First-principles data

formula  case  method  remark  ¹⁷⁷Hf isotropic hyperfine parameter a_iso [MHz]  axial part (A∥ − A_iso)/2 of the ¹⁷⁷Hf hyperfine tensor [MHz]
monoclinic hafnium dioxide  (Sn_Hf–W_Hf) defect complex, charge 0, spin 1, about C1 symmetry, nucleus: Hf with 7 O at 2.05 to 2.25 Å, 3.42 Å from the atom with the most spin  DD-PBE0 on HSE06 geometries  hardly checked against measurements for such a metal; the isotropic part lacks core polarization  8.26  0.28